{"compound": "Br-transfer step from adsorbed W(C2H4)Br to the W(110) surface, W(C2H4)Br* → W(C2H4)* + Br*", "method": "harmonic transition-state theory on rev-vdW-DF2", "remark": "this method missed its lab check on barriers", "200 °C forward rate constant, log10(k/s⁻¹)": 7.5, "300 °C forward rate constant, log10(k/s⁻¹)": 8.3, "400 °C forward rate constant, log10(k/s⁻¹)": 8.9, "base-10 logarithm of the per-site reverse rate constant in s⁻¹ at 300 °C and unit coverages": 11.1}
{"compound": "the reaction cyclo[C(C(C)(CH3))CHCHC(CH2)CHCH]* + O* → cyclo[C(C(C)(CH3))CHCHC(CH)CHCH]* + OH* on Ru(10-11)", "method": "harmonic transition-state theory on optB88-vdW//rev-vdW-DF2", "remark": "the same calculation in rev-vdW-DF2 missed its lab check on barriers", "log₁₀(k_1/s⁻¹), forward step, per site with θ = 1 for each adsorbed reactant, T = 200 °C": -0.7, "log₁₀(k_1/s⁻¹), forward step, per site with θ = 1 for each adsorbed reactant, T = 300 °C": 1.7, "log₁₀(k_1/s⁻¹), forward step, per site with θ = 1 for each adsorbed reactant, T = 400 °C": 3.4, "base-10 logarithm of the per-site reverse rate constant in s⁻¹ at 300 °C and unit coverages": 6.6}
{"compound": "loss of one H atom from adsorbed CH3CH2CHC to the Al/Ni-terminated NiAl(110) surface, leaving CH3CHCHC* and H*", "method": "harmonic transition-state theory on rev-vdW-DF2", "remark": "this method missed its lab check on barriers", "200 °C forward rate constant, log10(k/s⁻¹)": 2.5, "300 °C forward rate constant, log10(k/s⁻¹)": 4.3, "400 °C forward rate constant, log10(k/s⁻¹)": 5.5, "base-10 logarithm of the per-site reverse rate constant in s⁻¹ at 300 °C and unit coverages": 6.7}
{"compound": "the reaction CH2NC* → CHNC* + H* on Mo(111)", "method": "harmonic transition-state theory on rev-vdW-DF2", "remark": "this method missed its lab check on barriers", "200 °C forward rate constant, log10(k/s⁻¹)": 10.1, "300 °C forward rate constant, log10(k/s⁻¹)": 10.6, "400 °C forward rate constant, log10(k/s⁻¹)": 10.9, "base-10 logarithm of the per-site reverse rate constant in s⁻¹ at 300 °C and unit coverages": 6.6}
{"compound": "hydrogen transfer from CH3CNCH3* to the Sc/Si-terminated ScSi(010) surface (c < a < b axis convention) to give CH3NCCH2* and H*", "method": "harmonic transition-state theory on r²SCAN+rVV10//rev-vdW-DF2", "remark": "the same calculation in rev-vdW-DF2 missed its lab check on barriers; the program warned about an electronic state", "200 °C forward rate constant, log10(k/s⁻¹)": 5.0, "300 °C forward rate constant, log10(k/s⁻¹)": 6.1, "400 °C forward rate constant, log10(k/s⁻¹)": 7.0}
{"compound": "Ta–I bond scission of TaI* to Ta* + I* over the Al termination of Al3Ta(110)", "method": "harmonic transition-state theory on RPBE//rev-vdW-DF2", "200 °C forward rate constant, log10(k/s⁻¹)": 3.6, "300 °C forward rate constant, log10(k/s⁻¹)": 5.1, "400 °C forward rate constant, log10(k/s⁻¹)": 6.2, "base-10 logarithm of the per-site reverse rate constant in s⁻¹ at 300 °C and unit coverages": 10.6}
{"compound": "the reaction SiClOCH(CH2N(CH3)2)(CH3)* → dmap* + SiCl* on Ni/Si-terminated NiSi(111)", "system": "dmap: 1-dimethylamino-2-propoxide", "method": "harmonic transition-state theory on optB88-vdW//rev-vdW-DF2", "remark": "the same calculation in rev-vdW-DF2 missed its lab check on barriers; the saddle has no imaginary mode on a rigid slab; the barrier may be too low, as DFT didn't follow the whole path", "200 °C forward rate constant, log10(k/s⁻¹)": 9.2, "300 °C forward rate constant, log10(k/s⁻¹)": 9.8, "400 °C forward rate constant, log10(k/s⁻¹)": 10.2, "base-10 logarithm of the per-site reverse rate constant in s⁻¹ at 300 °C and unit coverages": 5.5}
{"compound": "loss of one H atom from adsorbed NHN to the N/Ti-terminated TiN(100) surface, leaving N2* and H*", "method": "harmonic transition-state theory on r²SCAN+rVV10//rev-vdW-DF2", "remark": "the same calculation in rev-vdW-DF2 missed its lab check on barriers; the saddle is mainly another motion than the bond's breaking", "200 °C forward rate constant, log10(k/s⁻¹)": 7.0, "300 °C forward rate constant, log10(k/s⁻¹)": 8.1, "400 °C forward rate constant, log10(k/s⁻¹)": 9.0, "base-10 logarithm of the per-site reverse rate constant in s⁻¹ at 300 °C and unit coverages": 1.3}
{"compound": "Cl-transfer step from adsorbed BHCl2 to the Rh(111) surface, BHCl2* → BHCl* + Cl*", "method": "harmonic transition-state theory on RPBE//rev-vdW-DF2", "remark": "further bonds break past the saddle", "200 °C forward rate constant, log10(k/s⁻¹)": 11.4, "300 °C forward rate constant, log10(k/s⁻¹)": 11.7, "400 °C forward rate constant, log10(k/s⁻¹)": 11.9, "base-10 logarithm of the per-site reverse rate constant in s⁻¹ at 300 °C and unit coverages": 10.4, "log10 of the reaction probability per incident gas molecule at 300 °C": -0.1}
{"compound": "the reaction Al(Me-amd)(CH3)2* → Al(Me-amd)(CH3)* + CH3* on Ni(111)", "system": "Me-amd: N,N'-dimethylacetamidinate", "method": "harmonic transition-state theory on optB88-vdW//rev-vdW-DF2", "remark": "the same calculation in rev-vdW-DF2 missed its lab check on barriers", "200 °C forward rate constant, log10(k/s⁻¹)": 10.9, "300 °C forward rate constant, log10(k/s⁻¹)": 11.1, "400 °C forward rate constant, log10(k/s⁻¹)": 11.3, "base-10 logarithm of the per-site reverse rate constant in s⁻¹ at 300 °C and unit coverages": 8.4, "log10 of the reaction probability per incident gas molecule at 300 °C": 0.0}
{"compound": "dissociation of Al(acac)(CH3)* into Al(CH3)* and acac* on Al/Ir-terminated IrAl(110)", "system": "acac: acetylacetonate", "method": "harmonic transition-state theory on RPBE//rev-vdW-DF2", "remark": "the saddle has no imaginary mode on a rigid slab; the surface itself rearranges; DFT didn't follow the whole path", "200 °C forward rate constant, log10(k/s⁻¹)": -0.5, "300 °C forward rate constant, log10(k/s⁻¹)": 2.0, "400 °C forward rate constant, log10(k/s⁻¹)": 3.7, "base-10 logarithm of the per-site reverse rate constant in s⁻¹ at 300 °C and unit coverages": 5.1}
{"compound": "reaction CH2CH* + O* → CH2C* + OH* on the Co(0001) surface", "method": "harmonic transition-state theory on optB88-vdW//rev-vdW-DF2", "remark": "the same calculation in rev-vdW-DF2 missed its lab check on barriers", "log₁₀(k_1/s⁻¹), forward step, per site with θ = 1 for each adsorbed reactant, T = 200 °C": 2.9, "log₁₀(k_1/s⁻¹), forward step, per site with θ = 1 for each adsorbed reactant, T = 300 °C": 4.7, "log₁₀(k_1/s⁻¹), forward step, per site with θ = 1 for each adsorbed reactant, T = 400 °C": 6.0, "base-10 logarithm of the per-site reverse rate constant in s⁻¹ at 300 °C and unit coverages": 4.5}